Computed values

interstitial C near the interface of SiO2 on the polar faces of 4H-SiC (model 3), 0.9 Å into the amorphous SiO2 from interface 1, the Si face, (0001), of 4H-SiC against SiO2, bonded to 1 C + 1 H at charge +2, bonded to 1 C + 1 H + 1 Si at charge -2 / r2SCAN (remark: one site in one model; one charge is only metastable; the defect moves or rebonds away from this site; the same calculation in HSE06 missed its lab check) / transition level above valence band of 4H-SiC (+2/+1) -0.01 eV / transition level above valence band of 4H-SiC (0/-1) 2.93 eV / transition level above valence band of 4H-SiC (-1/-2) 3.31 eV